formula & space group & system & theory & remark & theoretical smallest direct gap [eV] \\
\hline
LiLuNiPb & F-43m & +0.5% biaxial strain in the (001) plane & HSE06 & doubtful: the k-points may have missed a band edge, or a crossing of bands & 1.001 \\
trigonal NiPt3O8 (nickel platinum oxide) & #164 & - & B3PW91 & - & 2.416 \\
orthorhombic Zn4SSe3 & #25 & - & GW (G₀W₀@PBE) & - & 2.513 \\
C2H6Hg & P21/c & - & mBEEF & - & 4.878 \\